Simulation summary

Task: estimate the r2SCAN result for the lanthanum iridium boride La2Ir5B2 [R-3m].
Answer: real dielectric function ε1(633 nm) 5.0 and optical dielectric constant (imaginary part, 633 nm) 23